r²SCAN+D3(BJ) gives an isolated sheet of trigonal SbTeBr (P3m1) (5-layer) an avg. NN distance r$_{NN}$ of 2.982 Å, a thickness excluding van der Waals radii of 30.04 Å and an average spacing between adjacent layers of 6.631 Å.
rev-vdW-DF2 predicts that orthorhombic Mn$_4$BrClI$_{10}$ (Imm2) has a V/N of 32.4 Å³ per atom.
HSE gives monoclinic Ti$_5$GeSb$_2$ (C2/c) a near-Fermi-level density of states (DOS, window half-width ≈ 0.4 eV) of 0.556 states/eV per atom.
r²SCAN gives a Va$_{\mathrm{Sn}}$ (q = 0) center (next to 12 Ag) in orthorhombic Sn$_3$CuAg$_{11}$Sb (Pmm2) (32-site supercell) a near-Fermi-level density of states (DOS, window half-width ≈ 0.4 eV) of 0.279 states/eV per atom.
GGA-PBEsol predicts that an Al$_{\mathrm{Zn}}$ center in cubic ZnAuGe (F$\bar{4}$3m) (on 1 of 8 sublattice sites) (remark: doubtful) has an energy of substitution of -0.50 eV.
GGA-PBEsol gives cubic LuRbFr$_2$F$_6$ (Fm$\bar{3}$m) an electron band mass of 0.40 m_0.
optB86b-vdW predicts that the (100) surface of Cd2HgS2Te (Imm2) (12.9 Å film) has a computed minimum direct band gap of 0.976 eV.
r²SCAN predicts that a H$_{\mathrm{i}}$ (q = 0) center in rhombohedral Cu$_3$Ba$_3$Si$_2$ (R$\bar{3}$m) (32-atom host supercell, chemical potentials taken from the elemental phases) has a formation energy E$_f$ of -0.21 eV.
rVV10 gives a Bi$_{\mathrm{Sb}}$ center (next to 6 Te) in monoclinic Sb$_4$S$_3$SeTe$_2$ (Cm) (on 1 of 12 sublattice sites) a unit-cell edge length a of 7.185 Å, a unit-cell edge length b of 4.145 Å, a lattice constant c of 19.30 Å, a mean dopant–neighbour distance over the 6 closest atoms of 3.162 Å and an atomic volume change ΔΩ/Ω$_0$ of 0.516 %.
r²SCAN+D3(BJ) predicts that tetragonal Ga$_2$SrS$_4$ (I422) has an absorption edge at α = 10 μm⁻¹ of 4.081 eV, a reflectance at 589 nm of 16.94 %, a refractive index at a wavelength of 589 nm of 2.399, an imaginary refractive index (589 nm) of 0.000, a refractive index at a wavelength of 193 nm of 2.913 and an imaginary refractive index (193 nm) of 1.782.
GGA-PBEsol gives orthorhombic Cu$_5$AgNi$_2$(110) surface (Pmm2) (10.4 Å thick) a surface energy per unit area of 1.63 J/m².
HISS+SOC predicts that the (11-20) surface of Mg2STe (R3m) (12.8 Å film) has an E$_{vac}$ − E$_{CBM}$ of 2.98 eV.
r²SCAN+SOC gives tetragonal AlAu(001) surface (P4/nmm) (10.5 Å thick) a computed energy band gap of 0.00 eV. In the lab, bulk AlAu (phase not stated) shows a band gap of 0 eV (metallic, no gap).
GGA-PBEsol predicts that orthorhombic AlCu$_2$Ba(010) surface (Pmmn) (6.9 Å thick) has a surface energy per unit area of 1.00 J/m².
PBEsol+SOC predicts that a Gd$_{\mathrm{Ta}}$ center in orthorhombic Ta$_2$O$_5$ (Cmmm) (on 1 of 12 sublattice sites) has a total magnetic moment per cell of 4.958 μ_B, a largest atomic spin magnetic moment of 6.672 μ_B and a maximum absolute local orbital moment of 0.024 μ_B.
HISS predicts that monoclinic Ag$_2$Cr$_2$SbS$_6$ (C2/m) has a largest atomic spin magnetic moment of 2.933 μ_B.